Calculated properties

* wurtzite aluminium nitride, substitutional chromium impurity at the aluminum site, charge state +1, S = 1, approximately C_3v symmetry: r2SCAN on HSE06 geometries net spin on all the Al atoms 0.07 electrons, net spin on all the Cr atoms 1.93 electrons, net spin on all the N atoms 0.00 electrons
* corundum (aluminum(III) oxide), interstitial tantalum atom, Q = -1, S = 1, ~C1: PBEsol on HSE06 geometries (remark: this charge is never the stable one; the ground state is unsure) net spin on all the Al atoms 0.30 electrons, net spin on all the O atoms 0.55 electrons, net spin on all the Ta atoms 1.15 electrons